[HSE06] TiMo₂Si₂C₅ (P3m1, trigonal) (remark: without LO-TO splitting): top zone-centre optical mode = 812 cm⁻¹
[PET-MAD-S 1.6 (machine-learned potential)] MgAg₂SiSe₄ (I4̄2m, tetragonal), +3% uniaxial strain parallel to [001] (remark: without LO-TO splitting): top zone-centre optical mode = 413 cm⁻¹